{"formula": "PbAt2", "case": "sheet, two layers, turned 180°, At over At", "xc": "HSE06", "theoretical lowest direct bandgap [eV]": 2.737}
{"formula": "monoclinic CoPdSi2", "sg": "P21/m", "case": "superlattice period 1 + 1", "xc": "SOGGA", "formation enthalpy [eV atom⁻¹]": -0.69}
{"formula": "tetragonal Ta2WMn", "sg": "P4/mmm", "xc": "RPA@r²SCAN", "formation enthalpy [eV atom⁻¹]": -0.14}
{"formula": "orthorhombic Ag2AlGaS4", "sg": "P2221", "case": "superlattice period 2 + 2", "xc": "HSE06", "volume per atom [Å³ per atom]": 21.5}